First-principles data

PtNi7Si4 in Pmm2
functional: PBEsol
lattice constant a: 3.698 Å
lattice constant b: 4.883 Å
lattice constant c: 7.476 Å
density: 8.835 g/cm³
mean distance to the nearest neighbour: 2.320 Å

Ni2Zn3Ge in Fd-3m
functional: PBE
volume: 13.5 Å³ per atom

ordered CuIn0.5Al1.5 in Fmm2
functional: LAK
calculated band gap: 0.00 eV

AgBiSCl2 in Cmcm
functional: HSE06@PBE
calculated smallest direct gap: 2.180 eV

KLaMn2O6 in P4/mmm, spins ferromagnetic
functional: PBEsol
magnetic moment: 0.60 μB per atom

Ti2Si3C3Sn2 in R3m
functional: LDA
volume: 14.9 Å³ per atom

SnHf5N8 in F-43m
functional: PET-OMat-S (machine-learned potential)
longitudinal speed of sound in a polycrystal: 5.596 km/s
transverse speed of sound in a polycrystal: 2.930 km/s
elastic Debye temperature: 411.2 K

BaYMn2O5 in P4/mmm, moments aligned ferromagnetically
functional: PBEsol
lattice constant a: 3.876 Å
lattice constant c: 7.383 Å
density: 6.229 g/cm³
mean distance to the nearest neighbour: 2.099 Å